Simulation summary

a free-standing (101) film of 5 cation layers cut from tetragonal (P42/nmc) ZrO2, indexed on a 3.6 × 3.6 × 5.2 Å cell, with 4 × (O replaced by NH) on each face per 45 Å² cell / r2SCAN+rVV10 (remark: not checked against measurements; sensitive to the arrangement of H) / average M–N_4c bond length at the lower-vacuum-level surface 2.13 Å / mean Bader charge on N atoms coordinated by 4 cations on the lower-vacuum-level face -1.67 e / mean bond length of NH2 with 2 nearest-neighbour cations at the face of lower vacuum energy 2.35 Å / mean QTAIM charge of NH2 bonded to 2 cations at the surface with the lower vacuum energy level -0.66 e / average M–O_3c bond length at the lower-vacuum-level surface 2.16 Å / mean Bader charge on O atoms coordinated by 3 cations on the lower-vacuum-level face -1.35 e